{"compound": "C", "space_group": "No. 227", "system": "(111)[11-2] shear with a fixed superimposed hydrostatic pressure of 4 GPa, other stresses relaxed to their hydrostatic values, stress and strain in excess of the hydrostatic preload", "method": "PBEsol", "remark": "not checked against measurements", "ideal shear strength (first peak of the true stress) [GPa]": 93.5, "engineering shear strain at the peak stress [%]": 31.5}
{"compound": "NiAl", "space_group": "No. 221", "system": "sheared along [-1-11] on (123), cell otherwise free to relax", "method": "RPBE", "remark": "the same calculation in r2SCAN missed its lab check", "ideal shear strength (first peak of the true stress) [GPa]": 7.42}
{"compound": "MgO", "space_group": "No. 225", "system": "sheared along [1-10] on (111), cell otherwise free to relax", "method": "PBEsol", "remark": "the same calculation in r2SCAN missed its lab check; in r2SCAN an instability sets in before the peak", "ideal shear strength (first peak of the true stress) [GPa]": 17.9}
{"compound": "TiN", "space_group": "No. 225", "system": "(110)[1-10] shear with a fixed superimposed hydrostatic pressure of 4 GPa, other stresses relaxed to their hydrostatic values, stress and strain in excess of the hydrostatic preload", "method": "RPBE", "remark": "not checked against measurements; in r2SCAN an instability sets in before the peak", "ideal shear strength (first peak of the true stress) [GPa]": 28.2, "engineering shear strain at the peak stress [%]": 21}
{"compound": "AlN", "space_group": "No. 186", "system": "ordered substitutional alloy with Mn occupying 1/8 of the Al sites, hexagonal wurtzite, P3m1-symmetric Al7MnN8 cell with no net charge, shear deformation in the (10-10)[-12-10] system, otherwise stress-free", "method": "RPBE", "remark": "not checked against measurements; earlier instabilities weren't tested", "ideal shear strength (first peak of the true stress) [GPa]": 13.8, "engineering shear strain at the peak stress [%]": 21, "change in the ideal shear strength from the pure host's [%]": -23.0}
{"compound": "HfO2", "space_group": "No. 14", "system": "shear along [001] on (110) with the remaining stresses relaxed, baddeleyite cell with a < b < c and β = 100°", "method": "r²SCAN", "remark": "this method missed its lab check; the crystal gives way abruptly", "ideal shear strength (first peak of the true stress) [GPa]": 11.1}
{"compound": "SiC", "space_group": "No. 186", "system": "4H phase, sheared along [-12-10] on (10-10), remaining stresses zero", "method": "PBEsol", "remark": "the same calculation in r2SCAN missed its lab check", "ideal shear strength (first peak of the true stress) [GPa]": 32.8}
{"compound": "Al", "space_group": "No. 225", "system": "sheared along [100] on (001), cell otherwise free to relax", "method": "RPBE", "remark": "the same calculation in r2SCAN missed its lab check; in r2SCAN an instability sets in before the peak", "ideal shear strength (first peak of the true stress) [GPa]": 4.11}
{"compound": "TaN", "space_group": "No. 187", "system": "WC-type, (10-10)[0001] shear, other stress components relaxed", "method": "PBEsol", "remark": "the same calculation in r2SCAN missed its lab check", "ideal shear strength (first peak of the true stress) [GPa]": 27.1}
{"compound": "MoSi2", "space_group": "I4/mmm", "system": "C11b structure, in shear on (001) along [110], other stresses relaxed", "method": "RPBE", "remark": "the same calculation in r2SCAN missed its lab check", "ideal shear strength (first peak of the true stress) [GPa]": 32.1}
{"compound": "Ge", "space_group": "No. 227", "system": "sheared along [-1-12] on (111), cell otherwise free to relax", "method": "r²SCAN", "remark": "this method missed its lab check; in r2SCAN an instability sets in before the peak", "ideal shear strength (first peak of the true stress) [GPa]": 9.67, "ratio of the ideal strength to the shear modulus": 0.209}
{"compound": "Nb", "space_group": "No. 229", "system": "sheared along [1-11] on (110), cell otherwise free to relax", "method": "r²SCAN", "remark": "this method missed its lab check; the structure may change to another form before the highest stress", "ideal shear strength (first peak of the true stress) [GPa]": 6.78, "ratio of the ideal strength to the shear modulus": 0.285}
{"compound": "Cu", "space_group": "No. 225", "system": "(111)[11-2] shear with a fixed superimposed hydrostatic pressure of 8 GPa, other stresses relaxed to their hydrostatic values, stress and strain in excess of the hydrostatic preload", "method": "r²SCAN", "remark": "not checked against measurements", "ideal shear strength (first peak of the true stress) [GPa]": 2.64, "engineering shear strain at the peak stress [%]": 12.2}
{"compound": "Si3N4", "space_group": "P63/m", "system": "β-Si3N4-type structure, in shear on (10-10) along [-12-10], other stresses relaxed", "method": "r²SCAN", "remark": "this method missed its lab check; the crystal gives way abruptly", "ideal shear strength (first peak of the true stress) [GPa]": 29.0}
{"compound": "RuAl", "space_group": "Pm-3m", "system": "in shear on (123) along [-1-11], other stresses relaxed", "method": "r²SCAN", "remark": "this method missed its lab check; in r2SCAN an instability sets in before the peak", "ideal shear strength (first peak of the true stress) [GPa]": 18.2, "ratio of the ideal strength to the shear modulus": 0.177}
{"compound": "CdTe", "space_group": "No. 216", "system": "sheared along [1-10] on (111), cell otherwise free to relax", "method": "HSE06 on r²SCAN geometries", "remark": "the same calculation in r2SCAN missed its lab check; a rough estimate, from a coarse k-mesh", "ideal shear strength (estimated at r2SCAN's peak strain) [GPa]": 2.48}
{"compound": "ZrN", "space_group": "No. 225", "system": "sheared along [110] on (001), cell otherwise free to relax", "method": "PBEsol", "remark": "the same calculation in r2SCAN missed its lab check", "ideal shear strength (first peak of the true stress) [GPa]": 30.1}
{"compound": "AlAs", "space_group": "No. 216", "system": "sheared along [1-10] on (111), cell otherwise free to relax", "method": "HSE06 on r²SCAN geometries", "remark": "the same calculation in r2SCAN missed its lab check", "ideal shear strength (estimated at r2SCAN's peak strain) [GPa]": 7.57}
{"compound": "ZrO2", "space_group": "No. 137", "system": "tetragonal structure, in shear on (010) along [100], other stresses relaxed", "method": "HSE06 on r²SCAN geometries", "remark": "the same calculation in r2SCAN missed its lab check; in r2SCAN an instability sets in before the peak", "ideal shear strength (estimated at r2SCAN's peak strain) [GPa]": 23.6}
{"compound": "SrTiO3", "space_group": "No. 221", "system": "cubic perovskite structure, relaxed shear deformation along [110] on (001)", "method": "PBEsol", "remark": "the same calculation in r2SCAN missed its lab check; in r2SCAN the structure is unstable, or nearly so, even before it's strained; earlier instabilities weren't tested", "ideal shear strength (first peak of the true stress) [GPa]": 31.7}
{"compound": "GaN", "space_group": "No. 186", "system": "WZ structure, constant hydrostatic P = 4 GPa, (0001)[1-100] shear loading, other σ_ij relaxed, stress and strain referenced to the unsheared crystal at P", "method": "RPBE", "remark": "not checked against measurements", "ideal shear strength (first peak of the true stress) [GPa]": 18.6, "engineering shear strain at the peak stress [%]": 31.5}
{"compound": "Si", "space_group": "No. 227", "system": "ordered substitutional alloy with In occupying 1/16 of the Si sites, charge-neutral Si15In cell with F-43m symmetry, sheared on the (111) plane in the [11-2] direction, remaining stresses relaxed to zero", "method": "HSE06 on r²SCAN geometries", "remark": "not checked against measurements; earlier instabilities weren't tested", "ideal shear strength (estimated at r2SCAN's peak strain) [GPa]": 7.64}
{"compound": "GaAs", "space_group": "No. 216", "system": "ordered substitutional alloy with Al occupying 1/4 of the Ga sites, charge-neutral Ga3AlAs4 cell with P-43m symmetry, sheared on the (111) plane in the [11-2] direction, remaining stresses relaxed to zero", "method": "RPBE", "remark": "not checked against measurements; another distortion may set in much earlier; earlier instabilities weren't tested", "ideal shear strength (first peak of the true stress) [GPa]": 5.33, "engineering shear strain at the peak stress [%]": 31.5, "change in the ideal shear strength from the pure host's [%]": 0.6}
{"compound": "Mo", "space_group": "No. 229", "system": "sheared along [100] on (001), cell otherwise free to relax", "method": "r²SCAN", "remark": "this method missed its lab check", "ideal shear strength (first peak of the true stress) [GPa]": 22.0, "ratio of the ideal strength to the shear modulus": 0.219}
{"compound": "SiO2", "space_group": "No. 152", "system": "α-quartz type, relaxed shear deformation along [-12-1-3] on (01-11)", "method": "PBEsol", "remark": "the same calculation in r2SCAN missed its lab check; another distortion may set in much earlier; the indices depend on the axes' setting, which may be turned 180° about c from the usual one", "ideal shear strength (first peak of the true stress) [GPa]": 14.1}
{"compound": "InP", "space_group": "No. 216", "system": "(111)[11-2] shear with a fixed superimposed hydrostatic pressure of 4 GPa, other stresses relaxed to their hydrostatic values, stress and strain in excess of the hydrostatic preload", "method": "PBEsol", "remark": "not checked against measurements", "ideal shear strength (first peak of the true stress) [GPa]": 3.25, "engineering shear strain at the peak stress [%]": 28}
{"compound": "WC", "space_group": "No. 187", "system": "WC-type, (10-10)[-12-10] shear, other stress components relaxed", "method": "r²SCAN", "remark": "this method missed its lab check", "ideal shear strength (first peak of the true stress) [GPa]": 44.7, "ratio of the ideal strength to the shear modulus": 0.181}
{"compound": "Ti", "space_group": "No. 194", "system": "sheared along [1-100] on (0001), cell otherwise free to relax", "method": "RPBE", "remark": "the same calculation in r2SCAN missed its lab check; in r2SCAN the structure is unstable, or nearly so, even before it's strained; sensitive to the electronic smearing; earlier instabilities weren't tested", "ideal shear strength (first peak of the true stress) [GPa]": 5.45}
{"compound": "PtAl2", "space_group": "Fm-3m", "system": "fluorite-type structure, in shear on (001) along [100], other stresses relaxed", "method": "PBEsol", "remark": "the same calculation in r2SCAN missed its lab check; in r2SCAN an instability sets in before the peak", "ideal shear strength (first peak of the true stress) [GPa]": 3.15}
{"compound": "CoSi2", "space_group": "Fm-3m", "system": "fluorite-type structure, under a constant hydrostatic pressure of 8 GPa, in shear on (001) along [110], other stresses relaxed, stress and strain counted from the hydrostatic state", "method": "r²SCAN", "remark": "not checked against measurements; in r2SCAN an instability sets in before the peak", "ideal shear strength (first peak of the true stress) [GPa]": 32.4, "engineering shear strain at the peak stress [%]": 38.5}
{"compound": "Ga2O3", "space_group": "No. 12", "system": "monoclinic β-gallia structure with a > c > b and β = 104°, sheared along [010] on (001), all other stresses zero", "method": "HSE06 on r²SCAN geometries", "remark": "the same calculation in r2SCAN missed its lab check", "ideal shear strength (estimated at r2SCAN's peak strain) [GPa]": 3.16}
{"compound": "Pt", "space_group": "No. 225", "system": "sheared along [110] on (001), cell otherwise free to relax", "method": "RPBE", "remark": "the same calculation in r2SCAN missed its lab check; sensitive to the electronic smearing; in r2SCAN an instability sets in before the peak", "ideal shear strength (first peak of the true stress) [GPa]": 4.28}